formula; symmetry; functional; remark; result
Mg14InBi; No. 123; r2SCAN; -; "lattice constant a 6.347 Å; cell parameter along the c axis 9.114 Å"
Rh4Pd; No. 71; HSEsol; doubtful: a missing or small moment may come from starting with too little spin, or none; density of states within about 0.4 eV of the Fermi energy 0.972 states/eV per atom